DFT results

Formula; Symmetry; System; Theory; Remark; Result
Sr2AlTaO6; I4/m, tetragonal; -; GLLB-SC; -; theoretical smallest direct gap 6.237 eV
W2Mo2Se3Te5; Pm, monoclinic; +1.5% strain along [010], no Poisson relaxation; PBE+D3(BJ); -; "mean distance to the nearest neighbour 2.661 Å; shortest distance from Se to its first shell of neighbours 2.535 Å; longest distance from Se to its first shell of neighbours 2.674 Å"
NaAgCl2; P4/mmm, tetragonal; -; MACE-MPA-0+D3(BJ) (machine-learned potential); without LO-TO splitting; highest zone-center phonon frequency 194 cm⁻¹
YScAlN3; P3m1, trigonal; under uniaxial strain of -1.2% in the [1-100] direction; LDA; -; mean transverse strain 0.315 %